[optB88-vdW//rev-vdW-DF2] SiH3 adlayer on Si-terminated MnP-type RhSi(011) (b < a < c), A = 1.58 nm² (remark: not checked against measurements): ΔEf per adsorbate at 2.5 nm^-2 vs. SiH4(g) and H2(g), mean = -1.02 eV, ΔEf per adsorbate at 3.8 nm^-2 vs. SiH4(g) and H2(g), mean = -0.94 eV, ΔEf per adsorbate at 5.1 nm^-2 vs. SiH4(g) and H2(g), mean = -0.86 eV, ΔEf per adsorbate at 6.3 nm^-2 vs. SiH4(g) and H2(g), mean = -0.76 eV, ΔEf per adsorbate at 7.6 nm^-2 vs. SiH4(g) and H2(g), mean = -0.66 eV, ΔEf per adsorbate at 10.1 nm^-2 vs. SiH4(g) and H2(g), mean = -0.37 eV
[RPBE//rev-vdW-DF2] atomic F adlayer on Hf/N-terminated HfN(100), A = 1.03 nm² (remark: not checked against measurements; the surface itself rearranges; the program warned about an electronic state; may be far too high, as forms that rebuild the surface were set aside): mean energy of formation per adsorbate from F2(g) at 19.5 per nm² = -3.78 eV
[optB88-vdW//rev-vdW-DF2] (111) facet of NiSi, Ni/Si-terminated, with adsorbed CH3C, A = 1.16 nm² (remark: not checked against measurements; the surface itself rearranges): ΔEf per adsorbate at 6.9 nm^-2 vs. CH4(g) and H2(g), mean = 1.81 eV, ΔEf per adsorbate at 8.6 nm^-2 vs. CH4(g) and H2(g), mean = 2.00 eV, ΔEf per adsorbate at 9.5 nm^-2 vs. CH4(g) and H2(g), mean = 2.12 eV, ΔEf per adsorbate at 10.4 nm^-2 vs. CH4(g) and H2(g), mean = 2.27 eV
[rev-vdW-DF2] an adlayer of atomic Al on Mo(111), 1.2 nm² cell (remark: not checked against measurements; at best metastable in rev-vdW-DF2): ΔEf per adsorbate at 17.5 nm^-2 vs. Al(s), mean = -0.76 eV
[rev-vdW-DF2] an adlayer of NH on Al-terminated γ-TiAl(110), 1.37 nm² cell (remark: not checked against measurements): ΔEf per adsorbate at 0.7 nm^-2 vs. NH3(g) and H2(g), mean = -1.08 eV, ΔEf per adsorbate at 2.2 nm^-2 vs. NH3(g) and H2(g), mean = -1.07 eV, ΔEf per adsorbate at 4.4 nm^-2 vs. NH3(g) and H2(g), mean = -1.06 eV, ΔEf per adsorbate at 6.6 nm^-2 vs. NH3(g) and H2(g), mean = -1.00 eV, ΔEf per adsorbate at 8.8 nm^-2 vs. NH3(g) and H2(g), mean = -0.97 eV
[r2SCAN+rVV10//rev-vdW-DF2] Cp adlayer on Si-terminated NbSi2(10-12), A = 2.05 nm² (remark: not checked against measurements; lies above a mixture of thinner and denser layers in rev-vdW-DF2): ΔEf per adsorbate at 4.9 nm^-2 vs. CH4(g) and H2(g), mean = 6.63 eV
[optB88-vdW//rev-vdW-DF2] adlayer of CH3C on the Al-terminated (110) surface of Al3Ta, A = 1.4 nm² (remark: not checked against measurements; lies above a mixture of thinner and denser layers in rev-vdW-DF2): ΔEf per adsorbate at 5.0 nm^-2 vs. CH4(g) and H2(g), mean = 2.14 eV
[rev-vdW-DF2] adlayer of MoCp on Si-terminated hexagonal MoSi2(10-11), A = 1.78 nm² (remark: not checked against measurements; at best metastable in rev-vdW-DF2; lies above a mixture of thinner and denser layers in rev-vdW-DF2): mean formation energy per adsorbate at 2.2 per nm², against Mo(s), CH4(g) and H2(g) = 4.43 eV
[RPBE//rev-vdW-DF2] (110) facet of IrAl, Al/Ir-terminated, with adsorbed OH, A = 1.02 nm² (remark: not checked against measurements; the surface itself rearranges; lies above a mixture of thinner and denser layers in rev-vdW-DF2): ΔEf per adsorbate at 9.8 nm^-2 vs. H2O(g) and H2(g), mean = -0.16 eV
[RPBE//rev-vdW-DF2] adlayer of acac on Sc/Si-terminated ScSi(010) (axes c < a < b), 1.16 nm² cell, acac: acetylacetonate (remark: not checked against measurements; the program warned about an electronic state; may be far too high, as forms that rebuild the surface were set aside): adsorbate formation energy, averaged over all adsorbates at 4.3/nm², with respect to CH4(g), H2O(g) and H2(g) = 5.06 eV
[r2SCAN+rVV10//rev-vdW-DF2] adlayer of SiH on the Si-terminated (111) surface of NiSi2, A = 1.15 nm² (remark: not checked against measurements; lies above a mixture of thinner and denser layers in rev-vdW-DF2): ΔEf per adsorbate at 3.5 nm^-2 vs. SiH4(g) and H2(g), mean = -0.50 eV
[RPBE//rev-vdW-DF2] C/PtSi(011), Si-terminated, axes b < a < c, A = 1.58 nm² (remark: not checked against measurements): ΔEf per adsorbate at 0.6 nm^-2 vs. CH4(g) and H2(g), mean = 3.60 eV, ΔEf per adsorbate at 2.5 nm^-2 vs. CH4(g) and H2(g), mean = 3.37 eV, ΔEf per adsorbate at 5.1 nm^-2 vs. CH4(g) and H2(g), mean = 3.34 eV